DFT results

Compound  Symmetry  System  Method  Mean width of the phonons, as a share of their frequency, in HSE06 at 300 K [%]  Share of the lattice thermal conductivity that is tunnelling between modes at 300 K by the Boltzmann equation in HSE06 [%]
orthorhombic Te2O5  Pna21, No. 33  temperature: 300  Boltzmann equation in the hybrid HSE06  1.5  5.17